TaWN2 (Imm2), (100) surface, 4.4 Å film; r2SCAN; D(E) averaged from about 0.2 eV below to about 0.2 eV above E_F 0.809 states/eV per atom
(001) WMo₂ surface (#69), d_slab = 13.3 Å; PBEsol; surface energy γ 3.17 J/m2
ordered Ta₀.₅Nb₀.₅N (#187), Nb_Ta (q = 0), 48-atom simulation cell, with respect to the elemental phases; PBEsol; defect formation enthalpy ΔH_f -0.15 eV
BiSbSeTe₂ (#160), 2D form, layer count 3; PBE+D3(BJ); cleaving energy 0.47 J/m2
SnSi₃CGe₃ (#6); MACE-MPA-0 (machine-learned potential); Voigt–Reuss–Hill shear modulus 26.95 GPa; Young's modulus E in the Hill approximation 71.05 GPa; Poisson's ratio (Voigt–Reuss–Hill average) 0.318; empirically estimated Vickers hardness 4.069 GPa
m-gallium telluride, 2D form, 1 monolayer; r2SCAN+D3(BJ); CBM depth below vacuum 3.68 eV
alpha-boron, Bᵢ (q = 0), simulation box of 48 atoms; r2SCAN; maximum displacement of a host atom from its unrelaxed position 0.121 Å
NbMn, (010)-oriented film, around 11 Å thick, {110} surface in the parent cubic setting, substitutional Cr on the outermost Mn sites; vdW-DF-cx; electron work function 4.33 eV
(110) zincblende cadmium oxide surface, d_slab = 10.8 Å; HSE06; ionisation energy 6.61 eV
ordered Al₀.₇₅Ga₀.₂₅F₃ (#229); PBEsol; electron effective mass 0.60 m₀
Hf₃Si₃N₈ (#146), Ge_N (next to 2 Si), substituted fraction x = 1/16; LDA (remark: doubtful: the moment doesn't fit the electron count, so bands are partly filled on this k-mesh); total magnetic moment per cell 0.841 μ_B; largest local spin magnetic moment μ_spin 0.165 μ_B
TaZrN (P4/nmm), (100) surface, 7.7 Å film; PBE; electron work function 3.34 eV
ZrNi₄Zn (#216), Zr_Zn (q = 0), 24-atom simulation cell, with respect to the elemental phases; PET-MAD-S 1.6 (machine-learned potential); defect formation enthalpy ΔH_f -0.10 eV
BaSnS₂ (#14), La_Ba, substituted fraction x = 1/8; PBE; a-axis lattice constant 6.086 Å; unit-cell parameter b 12.47 Å; lattice parameter c 6.290 Å; average distance from the dopant site to its 6 nearest neighbors 2.977 Å; volumetric strain based on volume per atom -1.839 %
polar orthorhombic zirconia, v_Zr (q = 0), oxygen-rich, 24 atoms/cell; SevenNet-l3i5 (machine-learned potential); defect formation enthalpy ΔH_f 5.26 eV
(112̄0) LiCAF surface (#149), d_slab = 7.5 Å; PBE0@PBE; CBM depth below vacuum 1.49 eV
silica (#182), v_Si (q = 0), simulation box of 36 atoms; PBE; total magnetic moment per cell 3.998 μ_B; largest local spin magnetic moment μ_spin 0.767 μ_B
Al₇P₂As₅ (#160), Mg_Al (site 1 of 7), substituted fraction x = 1/21; SCAN; calculated max. energy gap near E_F 1.584 eV; calculated energy of the lowest unoccupied state relative to the highest occupied state 0.000 eV
(0001) indium sulfide surface (#167), d_slab = 11.7 Å; PBEsol; average distance from each atom to its closest neighbor 2.556 Å; height difference between the highest and lowest nuclei in the film 9.019 Å; smallest interatomic separation 2.488 Å
ordered Sb₂Se₁.₅Te₁.₅ (#6); PBE+D3(BJ); heat of formation -0.16 eV/atom
InGa2P2As (Imm2); PBEsol+D3(BJ); calculated electronic band gap 0.72 eV
Ge3H, sheet; PBE; CBM depth below vacuum 3.56 eV
TiSnS2Se2 (C2/m); PET-OMat-S (machine-learned potential) (remark: doubtful: it includes the strain energy of another functional's geometry); heat of formation -0.70 eV/atom
CaNi2Si2 (I4/mmm), (100) surface, 3.9 Å film; PBEsol; D(E) averaged from about 0.2 eV below to about 0.2 eV above E_F 0.785 states/eV per atom